First-principles data

When triclinic Fe10CoPd in P-1 is calculated with HSE06, the calculated bandgap energy is 0.00 eV. We ran mBEEF on tetragonal SrY2H8 in P4/mmm and found that its calculated bandgap energy is 0.37 eV. When stannite Cu2HgSnTe4 (+3% isotropic strain within the (100) plane) is calculated with PBEsol+D3(BJ), the calculated bandgap energy is 0.00 eV. When monoclinic NbOBrI2 in C2/m (-1% isotropic strain within the (010) plane) is calculated with HSE06+D3(BJ), the calculated bandgap energy is 1.43 eV. We ran vdW-DF-cx on LuRu2GeSi in I4mm and found that its calculated bandgap energy is 0.00 eV. When tetragonal CoNi2Al in P4/mmm is calculated with LDA, the calculated bandgap energy is 0.00 eV. We ran HSE06 on gupeiite (Fe3Si) (ε_[111] = -4.5%, uniaxial) and found that its calculated bandgap energy is 0.00 eV. Measurements on unstrained Fe3Si (Fm-3m) find a band gap of 0 eV (metallic, no gap). When rhombohedral KRhF6 in R-3 (-1% isotropic strain within the (10-10) plane) is calculated with r²SCAN (remark: doubtful: the cells may differ in a second way, such as a distortion that only some of them made, so their differences needn't come from the stated change), the calculated bandgap energy is 0.19 eV.